1. In₅Sb₃S (space group P6₃/mcm, no. 193): PET-OMAD-S (machine-learned potential) volume 25.8 Å³/atom
2. MoTa₂Ti (space group P4₂/mmc, no. 131): DFT-r2SCAN volume 17.1 Å³/atom
3. Pd₆MnNb (space group P4/mmm, no. 123): DFT-HSE06 volume 15.1 Å³/atom
4. SnIrTiLi (space group F4̄3m, no. 216): DFT-r2SCAN volume 15.5 Å³/atom